Relaxed structures from a DFT study of these cases:
- a Si vacancy with 4 N in place of 4 C beside it near the interface of SiO2 on the polar faces of 4H-SiC
- a Si vacancy near the interface of SiO2 on the polar faces of 4H-SiC

They can include metastable forms and reference structures, such as a clean host or a free molecule. Learned potentials proposed many of the starting structures, and made any amorphous part.

A periodic cell (C87H8N4O63Si119), relaxed in r2SCAN:
281
Lattice="11.0972 0 0 -0.4268 11.089 0 -0.8096 0.6209 25.9901" pbc="T T T"
C 4.062 4.635 0.51
C 3.172 7.625 0.633
C 7.962 1.041 0.741
C 4.934 1.633 0.654
C 0.974 5.302 0.733
C 6.159 6.863 0.707
C 8.277 9.028 0.706
C 10.853 0.112 0.766
C 1.888 2.381 0.763
C 10.015 3.051 0.788
C 7.033 3.89 0.783
C 9.185 6.068 0.82
C 0.186 8.289 0.809
C 5.306 9.815 0.789
C 2.32 10.56 0.764
Si 3.627 2.898 1.239
Si 2.757 5.853 1.177
Si 5.738 5.13 1.301
Si 4.879 8.085 1.34
Si 7.035 10.32 1.278
Si 1.461 0.661 1.384
Si 6.597 2.175 1.353
Si 0.607 3.579 1.387
Si 8.739 4.317 1.393
Si -0.223 6.585 1.44
Si 7.854 7.322 1.358
Si 1.899 8.819 1.35
Si 9.985 9.499 1.381
Si 4.035 11.041 1.369
Si 9.635 1.364 1.498
C 2.755 5.844 3.135
C 6.596 2.151 3.24
C 3.622 2.898 3.168
C 5.729 5.113 3.204
C 7.875 7.32 3.243
C 4.88 8.072 3.226
C 1.91 8.805 3.241
C 7.035 10.309 3.2
C 1.471 0.667 3.264
C 9.604 1.387 3.333
C 0.621 3.609 3.266
C 8.738 4.356 3.266
C -0.22 6.572 3.293
C 10.002 9.521 3.264
C 4.037 11.033 3.25
Si 5.312 3.387 3.848
Si 2.343 4.126 3.826
Si 4.452 6.345 3.839
Si 6.173 0.429 3.868
Si 3.188 1.177 3.863
Si 0.213 1.895 3.924
Si 8.301 2.632 3.894
Si 10.447 4.843 3.895
Si 7.441 5.594 3.861
Si 1.499 7.072 3.858
Si 9.583 7.804 3.894
Si 6.589 8.569 3.852
Si 3.612 9.303 3.881
Si 0.621 10.025 3.886
Si 8.727 10.75 3.904
C 5.317 3.382 5.75
C 2.347 4.127 5.739
C 6.173 0.418 5.76
C 3.188 1.172 5.767
C 0.204 1.896 5.798
C 8.3 2.632 5.774
C 10.445 4.849 5.774
C 7.445 5.595 5.752
C 4.458 6.349 5.751
C 1.495 7.073 5.753
C 9.585 7.806 5.777
C 6.586 8.563 5.759
C 3.614 9.299 5.783
C 0.624 10.028 5.781
C 8.724 10.754 5.785
Si 1.485 0.668 6.408
Si 9.581 1.395 6.391
Si 6.589 2.138 6.385
Si 3.617 2.894 6.391
Si 0.643 3.629 6.386
Si 8.731 4.361 6.38
Si 5.735 5.113 6.372
Si 2.764 5.847 6.393
Si -0.214 6.578 6.378
Si 7.865 7.325 6.375
Si 4.887 8.067 6.427
Si 1.909 8.796 6.4
Si 10.011 9.531 6.405
Si 7.014 10.279 6.408
Si 4.043 11.027 6.402
C 7.862 7.331 8.249
C 1.484 0.671 8.298
C 9.581 1.393 8.263
C 6.586 2.128 8.267
C 3.618 2.893 8.29
C 0.648 3.629 8.263
C 8.735 4.359 8.257
C 5.733 5.116 8.253
C 2.761 5.848 8.288
C -0.21 6.582 8.254
C 1.908 8.796 8.289
C 10.008 9.536 8.288
C 7.011 10.282 8.298
C 4.041 11.023 8.298
C 4.888 8.066 8.376
Si 6.998 3.858 8.85
Si 9.167 6.115 8.84
Si 7.88 0.92 8.928
Si 4.887 1.66 8.949
Si 1.915 2.404 8.927
Si 10.044 3.108 8.858
Si 4.039 4.621 8.914
Si 1.055 5.346 8.922
Si 6.186 6.814 8.939
Si 0.194 8.303 8.911
Si 8.288 9.046 8.903
Si 2.34 10.52 8.912
Si -0.661 11.266 8.912
Si 3.163 7.562 8.967
Si 5.316 9.812 8.98
C 10.058 3.095 10.719
C 6.99 3.841 10.701
C 9.174 6.123 10.689
N 6.341 6.664 10.69
N 2.952 7.506 10.723
N 5.365 10.027 10.738
C 7.897 0.924 10.839
C 1.921 2.409 10.832
C 4.054 4.675 10.817
C 1.054 5.332 10.832
C 0.172 8.305 10.801
C 8.236 9.033 10.794
C 2.371 10.488 10.796
C -0.66 11.268 10.802
C 4.877 1.675 10.877
Si 8.739 4.355 11.111
Si 1.497 0.659 11.404
Si 5.801 5.13 11.368
Si 2.76 5.898 11.428
Si -0.255 6.56 11.403
Si 7.846 7.276 11.37
Si 1.908 8.764 11.394
Si 9.985 9.538 11.395
Si 6.973 10.286 11.422
Si 9.598 1.428 11.458
Si 6.616 2.167 11.453
Si 3.612 2.936 11.497
Si 0.609 3.619 11.462
Si 4.066 10.99 11.454
C 8.743 4.345 12.836
C 1.491 0.672 13.258
C 5.817 5.144 13.255
C 2.807 5.915 13.338
C -0.294 6.541 13.307
C 7.846 7.28 13.273
C 1.924 8.778 13.271
C 10.014 9.557 13.262
C 6.982 10.267 13.316
C 9.589 1.453 13.437
C 6.623 2.195 13.384
C 0.577 3.633 13.416
C 4.05 10.951 13.379
C 3.593 2.933 13.457
N 4.928 8.073 13.744
Si 7.638 5.447 13.806
Si 9.571 7.819 13.839
Si 3.182 1.137 13.945
Si 8.36 2.886 13.892
Si 5.353 3.443 13.948
Si 10.2 4.799 13.863
Si 4.568 6.365 13.949
Si 1.417 7.083 13.901
Si 0.636 10.035 13.869
Si 8.719 10.773 13.921
Si 6.17 0.444 13.968
Si 0.24 1.872 13.996
Si 2.266 4.221 14.03
Si 6.608 8.528 13.997
Si 3.593 9.195 14.067
C 8.72 4.416 15.161
H 1.266 7.16 15.349
O 9.524 7.946 15.471
O 0.674 10.202 15.517
O 6.055 0.451 15.585
O 2.981 1.005 15.577
O 5.529 3.62 15.583
O 2.012 4.509 15.646
O 4.762 6.121 15.571
O 6.996 8.579 15.616
O 8.728 10.528 15.555
O 0.455 1.653 15.655
O 3.253 8.991 15.681
Si 8.493 9.019 16.137
Si 1.553 0.529 16.211
H 8.698 4.458 16.247
Si 5.182 4.885 16.532
Si 6.219 0.77 17.147
H 10.405 1.749 17.093
Si 2.408 5.129 17.1
O 2.456 6.745 17.11
Si 3.063 8.254 17.128
O 7.449 1.803 17.317
O 3.876 4.531 17.419
O 4.884 1.485 17.745
O 6.272 5.261 17.659
O 8.78 8.974 17.702
O 4.541 8.203 17.77
O 1.245 11.488 17.813
O 6.076 10.429 17.87
O 10.016 1.533 17.952
O 2.07 9.079 18.108
O 1.498 4.574 18.32
Si 8.609 2.163 18.386
O 8.731 3.785 18.522
Si 5.579 9.081 18.627
O 8.954 6.495 18.699
Si 8.398 8.004 18.935
O 6.785 8.081 19.024
Si 1.476 10.327 18.952
Si 4.551 2.224 19.155
O 2.985 2.597 19.296
Si 5.881 5.045 19.259
O 5.477 3.494 19.444
Si 8.704 5.091 19.485
Si 1.875 3.706 19.654
H 4.833 5.952 19.717
O 0.056 10.05 19.66
O 8.161 1.461 19.776
O 4.853 9.552 19.979
O 7.228 5.245 20.135
O 0.517 3.007 20.197
O 2.506 10.674 20.175
O 4.975 1.16 20.287
O 9.044 8.605 20.275
O 9.8 4.886 20.649
Si 4.061 10.764 20.672
Si 10.085 9.709 20.825
O 2.426 4.663 20.874
Si 8.662 1.18 21.282
Si -0.522 3.616 21.298
O 9.245 10.999 21.325
O 9.514 2.491 21.732
O 1.054 6.711 21.759
O -0.234 9.036 22.079
O 7.343 0.946 22.213
Si 1.651 5.258 22.176
O 4.523 10.668 22.224
O 0.409 4.229 22.498
Si 0.195 7.648 22.763
Si 5.621 11.526 23.072
O 9.968 6.804 23.21
O 2.536 5.515 23.509
O 5.215 1.568 23.84
O 8.837 4.465 24.106
O 1.143 7.926 24.053
O 4.111 3.702 24.233
O 9.768 2.034 24.322
O 5.083 5.991 24.319
O 3.938 8.183 24.276
O 6.679 8.247 24.287
O 2.393 10.12 24.342
O 8.711 10.377 24.339
O 6.164 10.654 24.307
O 0.002 11.237 24.339
O 2.619 1.588 24.375
Si 9.595 5.883 24.478
Si 3.68 5.179 24.612
Si 4.074 2.206 24.759
Si 5.323 7.514 24.829
Si 2.444 8.564 24.774
Si 7.317 9.672 24.842
Si 1.501 11.321 24.911
Si 9.635 11.627 24.892
Si 8.801 3.125 25.05
O 7.447 2.142 25.331
O -0.088 5.669 25.292
O 8.553 6.769 25.361
H 0.997 3.013 25.658
H 6.253 4.5 25.679
H -0.64 8.864 25.704
H 4.464 10.447 25.687

A periodic cell (C87H8N4O63Si119, charge +2), relaxed in r2SCAN:
281
Lattice="11.0972 0 0 -0.4268 11.089 0 -0.8096 0.6209 25.9901" pbc="T T T"
C 4.052 4.634 0.503
C 4.925 1.632 0.647
C 3.167 7.626 0.623
C 7.959 1.042 0.724
C 0.96 5.294 0.711
C 6.156 6.862 0.699
C 8.274 9.028 0.698
C 10.847 0.111 0.758
C 1.88 2.383 0.755
C 10.006 3.047 0.779
C 7.023 3.887 0.775
C 9.185 6.06 0.796
C 0.184 8.29 0.8
C 5.299 9.816 0.78
C 2.314 10.562 0.754
Si 3.619 2.901 1.231
Si 2.752 5.862 1.169
Si 6.581 2.175 1.345
Si 5.726 5.133 1.292
Si 4.871 8.088 1.331
Si 1.897 8.825 1.342
Si 7.024 10.323 1.266
Si 1.453 0.662 1.375
Si 0.592 3.575 1.382
Si 8.728 4.312 1.385
Si -0.229 6.6 1.439
Si 7.842 7.334 1.352
Si 9.976 9.505 1.374
Si 4.025 11.044 1.36
Si 9.628 1.364 1.492
C 2.747 5.842 3.128
C 6.592 2.147 3.233
C 3.616 2.896 3.163
C 5.723 5.111 3.197
C 7.873 7.317 3.235
C 4.875 8.07 3.219
C 1.905 8.805 3.235
C 7.031 10.308 3.192
C 4.032 11.031 3.244
C 1.466 0.667 3.259
C 9.599 1.386 3.329
C 0.615 3.608 3.26
C 8.732 4.355 3.258
C -0.224 6.57 3.285
C 9.999 9.52 3.258
Si 5.303 3.388 3.844
Si 2.336 4.126 3.823
Si 4.444 6.346 3.835
Si 6.58 8.572 3.847
Si 6.164 0.428 3.865
Si 3.18 1.178 3.859
Si 0.206 1.895 3.922
Si 8.293 2.632 3.89
Si 10.439 4.843 3.892
Si 7.431 5.593 3.857
Si 1.495 7.076 3.856
Si 9.575 7.809 3.893
Si 3.605 9.305 3.878
Si 0.616 10.028 3.884
Si 8.72 10.751 3.901
C 5.312 3.379 5.745
C 2.343 4.125 5.736
C 7.441 5.593 5.747
C 4.453 6.347 5.745
C 1.491 7.072 5.749
C 6.169 0.414 5.757
C 3.185 1.169 5.763
C 0.2 1.894 5.796
C 8.295 2.629 5.77
C 10.441 4.847 5.769
C 9.582 7.804 5.773
C 6.582 8.561 5.753
C 3.611 9.297 5.779
C 0.621 10.026 5.778
C 8.72 10.751 5.782
Si 1.483 0.665 6.41
Si 9.579 1.393 6.392
Si 6.587 2.133 6.386
Si 3.613 2.888 6.392
Si 0.639 3.625 6.387
Si 8.728 4.357 6.379
Si 5.731 5.108 6.371
Si 2.761 5.841 6.393
Si -0.216 6.574 6.38
Si 7.863 7.322 6.374
Si 4.884 8.063 6.427
Si 1.907 8.792 6.402
Si 10.011 9.529 6.406
Si 7.013 10.276 6.409
Si 4.04 11.022 6.404
C 5.727 5.114 8.25
C 7.858 7.33 8.246
C 1.48 0.669 8.297
C 9.576 1.391 8.263
C 6.58 2.125 8.266
C 3.614 2.89 8.289
C 0.644 3.628 8.264
C 8.73 4.358 8.255
C 2.757 5.847 8.286
C -0.212 6.582 8.253
C 1.905 8.795 8.287
C 10.005 9.535 8.287
C 7.006 10.28 8.297
C 4.037 11.02 8.297
C 4.884 8.064 8.375
Si 9.168 6.112 8.844
Si 7.878 0.915 8.936
Si 1.913 2.399 8.935
Si 10.042 3.104 8.866
Si 6.995 3.851 8.853
Si 4.035 4.614 8.92
Si 1.054 5.342 8.93
Si 6.186 6.808 8.942
Si 0.195 8.3 8.918
Si 8.289 9.044 8.908
Si 2.339 10.516 8.919
Si -0.661 11.263 8.919
Si 4.883 1.653 8.957
Si 3.16 7.557 8.974
Si 5.315 9.809 8.987
C 10.057 3.09 10.726
C 6.985 3.837 10.7
C 9.172 6.122 10.688
N 6.342 6.657 10.689
N 2.948 7.505 10.724
N 5.36 10.025 10.74
C 7.893 0.922 10.84
C 1.917 2.409 10.833
C 4.049 4.67 10.817
C 1.051 5.331 10.834
C 0.171 8.305 10.801
C 8.234 9.031 10.794
C 2.366 10.488 10.798
C -0.665 11.267 10.803
C 4.871 1.671 10.879
Si 8.726 4.362 11.119
Si 1.492 0.659 11.416
Si 5.791 5.131 11.381
Si 2.758 5.901 11.443
Si -0.259 6.563 11.417
Si 7.839 7.28 11.384
Si 1.907 8.766 11.406
Si 9.98 9.537 11.408
Si 6.964 10.283 11.436
Si 9.59 1.425 11.478
Si 6.606 2.164 11.468
Si 3.607 2.935 11.513
Si 0.606 3.622 11.48
Si 4.059 10.985 11.467
C 8.75 4.332 12.841
C 1.49 0.669 13.262
C 5.818 5.136 13.258
C 2.808 5.912 13.343
C -0.294 6.538 13.312
C 7.848 7.273 13.277
C 1.922 8.775 13.276
C 10.013 9.553 13.266
C 6.98 10.26 13.32
C 9.588 1.446 13.443
C 6.621 2.188 13.389
C 0.577 3.629 13.42
C 4.047 10.946 13.383
C 3.592 2.93 13.461
N 4.928 8.069 13.743
Si 7.636 5.444 13.819
Si 8.356 2.88 13.907
Si 10.2 4.796 13.877
Si 1.417 7.082 13.915
Si 9.569 7.817 13.853
Si 0.634 10.033 13.882
Si 8.716 10.766 13.936
Si 6.165 0.437 13.983
Si 3.18 1.133 13.958
Si 0.24 1.868 14.011
Si 5.352 3.439 13.964
Si 2.264 4.221 14.046
Si 4.569 6.364 13.964
Si 6.604 8.524 14.011
Si 3.591 9.19 14.081
C 8.715 4.415 15.166
H 1.261 7.156 15.361
O 9.522 7.942 15.479
O 0.67 10.204 15.523
O 6.049 0.444 15.592
O 2.979 1.001 15.583
O 5.534 3.62 15.589
O 4.768 6.114 15.575
O 6.997 8.571 15.62
O 8.725 10.521 15.562
O 0.458 1.654 15.66
O 2 4.511 15.65
O 3.247 8.979 15.684
Si 1.552 0.527 16.228
Si 8.491 9.015 16.155
H 8.688 4.461 16.252
Si 5.18 4.88 16.549
H 10.423 1.774 17.13
Si 2.4 5.125 17.114
O 2.452 6.739 17.11
Si 3.06 8.249 17.142
Si 6.222 0.762 17.161
O 7.456 1.793 17.307
O 3.868 4.52 17.417
O 6.269 5.259 17.671
O 8.778 8.971 17.715
O 4.888 1.478 17.755
O 4.541 8.197 17.77
O 1.244 11.489 17.823
O 6.082 10.418 17.872
O 10.015 1.526 17.97
O 2.065 9.078 18.11
O 1.49 4.563 18.327
Si 8.606 2.162 18.388
O 8.729 3.785 18.511
Si 5.578 9.073 18.635
O 8.953 6.492 18.698
Si 8.394 7.996 18.947
O 6.782 8.072 19.031
Si 1.47 10.322 18.961
Si 4.552 2.218 19.165
O 2.985 2.589 19.298
Si 5.882 5.04 19.275
O 5.477 3.489 19.451
Si 8.706 5.086 19.481
Si 1.873 3.692 19.66
H 4.834 5.947 19.731
O 0.045 10.047 19.657
O 8.145 1.467 19.778
O 4.847 9.547 19.982
O 7.234 5.237 20.143
O 0.519 2.991 20.209
O 2.497 10.666 20.186
O 4.97 1.153 20.299
O 9.04 8.597 20.288
O 9.805 4.879 20.642
Si 4.053 10.757 20.673
Si 10.076 9.712 20.822
O 2.421 4.655 20.878
Si 8.654 1.182 21.278
Si -0.527 3.609 21.296
O 9.235 11 21.326
O 9.504 2.491 21.74
O 1.052 6.715 21.754
O -0.236 9.049 22.081
O 7.34 0.943 22.221
Si 1.64 5.256 22.168
O 4.512 10.657 22.229
O 0.394 4.235 22.504
Si 0.192 7.657 22.745
Si 5.614 11.518 23.06
O 9.96 6.812 23.198
O 2.52 5.516 23.511
O 5.214 1.556 23.848
O 8.819 4.469 24.105
O 1.132 7.928 24.051
O 4.114 3.703 24.232
O 9.758 2.032 24.319
O 5.08 5.987 24.318
O 3.936 8.184 24.271
O 6.688 8.234 24.289
O 2.397 10.124 24.34
O 8.71 10.368 24.336
O 6.154 10.646 24.306
O -0.003 11.233 24.332
O 2.606 1.597 24.373
Si 9.585 5.883 24.448
Si 3.673 5.179 24.592
Si 4.068 2.204 24.742
Si 5.319 7.512 24.811
Si 2.438 8.565 24.752
Si 7.313 9.67 24.824
Si 1.497 11.323 24.893
Si 9.63 11.622 24.874
Si 8.791 3.122 25.034
O 7.436 2.138 25.329
O -0.105 5.691 25.291
O 8.562 6.775 25.362
H 0.989 3.016 25.65
H 6.242 4.495 25.669
H -0.642 8.863 25.694
H 4.459 10.446 25.677

A periodic cell (C87H8N4O63Si119), relaxed in HSE06:
281
Lattice="11.0972 0 0 -0.4268 11.089 0 -0.8096 0.6209 25.9901" pbc="T T T"
C 4.057 4.633 0.517
C 3.166 7.624 0.643
C 7.963 1.047 0.749
C 4.934 1.631 0.664
C 0.969 5.3 0.739
C 6.152 6.863 0.719
C 8.271 9.032 0.717
C 10.85 0.114 0.784
C 1.886 2.38 0.777
C 10.013 3.051 0.808
C 7.03 3.891 0.796
C 9.183 6.069 0.82
C 0.182 8.29 0.823
C 5.305 9.816 0.799
C 2.317 10.56 0.778
Si 3.627 2.896 1.248
Si 2.751 5.851 1.188
Si 5.733 5.129 1.31
Si 4.874 8.085 1.349
Si 7.033 10.326 1.29
Si 1.459 0.661 1.398
Si 6.596 2.175 1.367
Si 0.606 3.579 1.401
Si 8.736 4.32 1.405
Si 7.851 7.322 1.364
Si 1.895 8.819 1.363
Si 9.98 9.5 1.393
Si 4.034 11.041 1.38
Si 9.632 1.365 1.515
Si -0.227 6.584 1.452
C 2.752 5.843 3.14
C 3.621 2.897 3.174
C 5.725 5.112 3.21
C 7.873 7.32 3.247
C 4.876 8.072 3.232
C 1.907 8.805 3.25
C 7.032 10.31 3.208
C 1.469 0.666 3.275
C 9.601 1.386 3.347
C 6.593 2.15 3.25
C 0.62 3.608 3.276
C 8.735 4.356 3.275
C -0.222 6.571 3.302
C 9.998 9.52 3.272
C 4.035 11.032 3.258
Si 2.342 4.125 3.832
Si 4.448 6.345 3.843
Si 6.171 0.428 3.874
Si 3.186 1.177 3.868
Si 0.211 1.894 3.931
Si 8.298 2.632 3.9
Si 5.309 3.387 3.854
Si 10.445 4.843 3.901
Si 7.437 5.594 3.864
Si 1.497 7.071 3.862
Si 9.58 7.803 3.899
Si 6.586 8.57 3.855
Si 3.61 9.303 3.886
Si 0.618 10.024 3.892
Si 8.724 10.748 3.911
C 2.346 4.125 5.74
C 6.17 0.416 5.761
C 3.187 1.171 5.768
C 0.202 1.895 5.802
C 8.297 2.63 5.777
C 5.314 3.381 5.751
C 10.443 4.847 5.776
C 7.442 5.594 5.752
C 4.455 6.349 5.751
C 1.494 7.071 5.753
C 9.582 7.804 5.778
C 6.583 8.562 5.759
C 3.612 9.298 5.785
C 0.622 10.026 5.783
C 8.721 10.751 5.788
Si 1.483 0.666 6.407
Si 9.579 1.393 6.389
Si 6.586 2.136 6.383
Si 3.615 2.893 6.391
Si 0.642 3.627 6.383
Si 8.728 4.359 6.377
Si 5.732 5.111 6.369
Si 2.762 5.845 6.391
Si -0.216 6.576 6.375
Si 7.862 7.324 6.371
Si 4.885 8.066 6.426
Si 1.907 8.794 6.398
Si 10.009 9.529 6.403
Si 7.011 10.277 6.407
Si 4.04 11.025 6.401
C 5.73 5.113 8.246
C -0.21 6.58 8.247
C 7.86 7.329 8.242
C 1.483 0.668 8.294
C 9.579 1.39 8.257
C 6.584 2.125 8.262
C 3.617 2.889 8.286
C 0.647 3.627 8.257
C 8.734 4.356 8.253
C 2.759 5.845 8.283
C 1.906 8.794 8.283
C 10.007 9.533 8.284
C 7.009 10.28 8.294
C 4.039 11.021 8.293
C 4.887 8.063 8.371
Si 10.044 3.104 8.848
Si 6.995 3.855 8.838
Si 9.166 6.114 8.828
Si 7.879 0.918 8.921
Si 4.885 1.657 8.944
Si 1.914 2.402 8.921
Si 4.037 4.617 8.907
Si 1.053 5.343 8.914
Si 6.185 6.81 8.93
Si 0.193 8.3 8.903
Si 8.287 9.044 8.894
Si 2.338 10.518 8.905
Si -0.663 11.264 8.904
Si 3.16 7.559 8.959
Si 5.314 9.81 8.973
C 10.059 3.089 10.705
C 6.987 3.835 10.686
C 9.175 6.12 10.673
N 6.344 6.656 10.676
N 2.945 7.501 10.71
N 5.364 10.03 10.727
C 7.897 0.922 10.828
C 1.921 2.406 10.821
C 4.054 4.671 10.805
C 1.053 5.326 10.82
C 0.17 8.301 10.789
C 8.234 9.029 10.782
C 2.371 10.484 10.786
C -0.661 11.264 10.791
C 4.875 1.674 10.868
Si 8.738 4.351 11.083
Si 1.496 0.655 11.388
Si 9.598 1.425 11.446
Si 6.615 2.163 11.44
Si 0.607 3.614 11.449
Si 5.802 5.125 11.351
Si 2.757 5.893 11.412
Si -0.255 6.555 11.387
Si 7.847 7.27 11.352
Si 1.905 8.759 11.379
Si 9.982 9.534 11.378
Si 6.972 10.286 11.406
Si 4.066 10.989 11.442
Si 3.611 2.934 11.485
C 8.743 4.34 12.806
C 1.49 0.668 13.24
C 5.819 5.141 13.235
C 10.014 9.551 13.241
C 2.807 5.911 13.318
C -0.295 6.534 13.285
C 7.845 7.272 13.251
C 1.924 8.773 13.254
C 6.979 10.262 13.299
C 9.587 1.448 13.419
C 6.624 2.192 13.366
C 3.591 2.931 13.441
C 0.575 3.628 13.398
C 4.05 10.947 13.367
N 4.927 8.069 13.726
Si 10.197 4.793 13.834
Si 7.641 5.44 13.777
Si 9.569 7.812 13.813
Si 0.635 10.031 13.846
Si 3.179 1.133 13.927
Si 8.36 2.883 13.863
Si 5.354 3.443 13.927
Si 4.569 6.362 13.928
Si 1.416 7.077 13.879
Si 8.718 10.764 13.9
Si 6.171 0.442 13.953
Si 0.238 1.866 13.977
Si 2.264 4.219 14.01
Si 6.608 8.522 13.973
Si 3.592 9.189 14.052
C 8.721 4.411 15.122
H 1.266 7.15 15.327
O 9.525 7.933 15.443
O 4.763 6.116 15.546
O 0.671 10.198 15.49
O 8.729 10.511 15.529
O 6.064 0.459 15.569
O 2.972 0.999 15.556
O 0.451 1.645 15.634
O 5.531 3.624 15.558
O 2.006 4.513 15.623
O 7.001 8.567 15.587
O 3.253 8.982 15.663
Si 8.495 9.003 16.107
Si 1.546 0.52 16.187
H 8.703 4.452 16.207
Si 5.179 4.883 16.508
Si 6.215 0.77 17.133
H 10.409 1.768 17.08
Si 2.406 5.131 17.075
O 2.455 6.744 17.082
Si 3.057 8.253 17.111
O 7.449 1.789 17.319
O 3.872 4.531 17.389
O 6.261 5.255 17.64
O 4.884 1.49 17.726
O 8.775 8.949 17.671
O 4.525 8.213 17.77
O 1.238 11.469 17.788
O 10.016 1.548 17.933
O 6.056 10.428 17.853
O 2.054 9.066 18.087
O 1.504 4.585 18.302
Si 8.611 2.163 18.377
O 8.72 3.785 18.505
Si 5.572 9.085 18.62
O 8.944 6.487 18.7
Si 8.392 7.998 18.915
Si 1.472 10.316 18.933
O 6.78 8.087 19.006
Si 4.54 2.225 19.134
Si 5.867 5.04 19.238
O 2.977 2.603 19.274
O 5.461 3.495 19.428
Si 8.69 5.081 19.477
Si 1.876 3.717 19.635
H 4.823 5.953 19.695
O 0.062 10.045 19.66
O 8.181 1.466 19.773
O 4.865 9.557 19.979
O 7.212 5.236 20.117
O 2.512 10.66 20.147
O 0.517 3.022 20.173
O 9.043 8.607 20.246
O 4.959 1.161 20.263
O 9.774 4.862 20.646
Si 4.06 10.767 20.657
Si 10.085 9.696 20.814
O 2.427 4.666 20.858
Si 8.672 1.171 21.277
Si -0.519 3.607 21.284
O 9.239 10.98 21.316
O 9.541 2.467 21.732
O 1.057 6.701 21.766
O -0.247 9.009 22.066
O 7.346 0.948 22.201
Si 1.657 5.247 22.168
O 4.521 10.688 22.209
O 0.415 4.22 22.478
Si 0.196 7.636 22.766
Si 5.624 11.532 23.061
O 9.977 6.79 23.228
O 2.54 5.489 23.504
O 5.221 1.566 23.844
O 1.148 7.925 24.049
O 8.835 4.462 24.134
O 9.755 2.032 24.342
O 4.124 3.699 24.25
O 5.073 5.997 24.33
O 3.932 8.187 24.292
O 6.673 8.249 24.311
O 6.168 10.653 24.29
O 2.627 1.585 24.39
O 2.381 10.12 24.358
O 8.711 10.378 24.365
O -0.001 11.252 24.359
Si 9.595 5.878 24.498
Si 3.678 5.174 24.618
Si 4.082 2.202 24.768
Si 5.314 7.517 24.843
Si 2.437 8.566 24.784
Si 7.311 9.678 24.852
Si 1.499 11.325 24.927
Si 9.631 11.63 24.913
Si 8.797 3.122 25.075
O -0.095 5.671 25.317
O 7.446 2.144 25.363
O 8.556 6.765 25.379
H 0.995 3.008 25.674
H 6.249 4.5 25.692
H -0.644 8.867 25.719
H 4.466 10.448 25.696
